Calculated properties

With HSE06 hybrid DFT, we obtain for an O vacancy with added 2 F near the interface of amorphous SiO2 on amorphous InGaZnO4 (0.7 Å into the amorphous InGaZnO4 from interface 2) (remark: one site in one model; not checked against measurements) a binding energy (positive if bound) relative to 2 free F atoms (charge 0 before and after) of 10.37 eV.
With HISS, we obtain for complex of one oxygen vacancy and 2 fluorine atoms near the a-Al₂O₃/a-InGaZnO₄ interface (0.6 Å from interface 1 on the amorphous Al₂O₃ side) (remark: one site in one model; a lower structure may be missing; includes a wider rearrangement of the stack; not checked against measurements) a binding energy (positive if bound) relative to 2 free F atoms (Fermi level at the VBM of amorphous InGaZnO4) of 2.41 eV, a binding energy (positive if bound) relative to 2 free F atoms (Fermi level at mid-gap of amorphous InGaZnO4) of 5.96 eV and a binding energy (positive if bound) relative to 2 free F atoms (Fermi level at the CBM of amorphous InGaZnO4) of 9.51 eV.
With r2SCAN meta-GGA, we obtain for complex of one oxygen vacancy and 2 fluorine atoms near the a-HfO₂/a-In₃GaZn₂O₈ interface (6.4 Å from interface 1 on the amorphous In₃GaZn₂O₈ side) (remark: one site in one model; a lower structure may be missing; not checked against measurements) a binding energy (positive if bound) relative to 2 free F atoms (Fermi level at the VBM of amorphous In3GaZn2O8) of 5.27 eV, a binding energy (positive if bound) relative to 2 free F atoms (Fermi level at mid-gap of amorphous In3GaZn2O8) of 6.45 eV and a binding energy (positive if bound) relative to 2 free F atoms (Fermi level at the CBM of amorphous In3GaZn2O8) of 7.63 eV.